O vacancy near the a-Al2O3/c-In2O3(001) (bixbyite) interface, 4.7 Å into the bixbyite In2O3 from interface 1, at a site bonded to 4 In by TASK (remark: one site in one model; shallow levels aren't counted) => charge state of lowest formation energy with E_F at the VBM of In2O3 in the bixbyite structure 2 e, net charge of the most stable defect state when E_F coincides with E_C of bixbyite In2O3 0.00 e